Calculated properties

isoferroplatinum (FePt3) / r2SCAN / density: 18.17 g/cm³ / energy above competing phases: -32 meV/atom / cohesive energy: 5.73 eV/atom / states at Fermi level: 0.73 per eV per atom; vs lab value: density 18.41 g/cm³ (isoferroplatinum, calculated from X-ray cell)
Sc2ZnN (space group P63/mmc) / r2SCAN+rVV10 / density: 4.50 g/cm³ / energy above competing phases: 171 meV/atom / cohesive energy: 4.89 eV/atom / states at Fermi level: 0.61 per eV per atom
AgCuAl2S4 (space group I-42m, no. 121) / r2SCAN+rVV10 / density: 3.77 g/cm³ / energy above competing phases: 38 meV/atom / cohesive energy: 4.28 eV/atom
Sr7MnAl16Si16O64 (space group P-3) / r2SCAN / density: 3.05 g/cm³ / energy above competing phases: 19 meV/atom / cohesive energy: 6.38 eV/atom